{"formula": "CaVCrB6", "sg": "Imm2", "case": "(001) biaxial strain, ε = +1.6%", "xc": "vdW-DF3-opt1", "calculated band-gap energy [eV]": 0.00}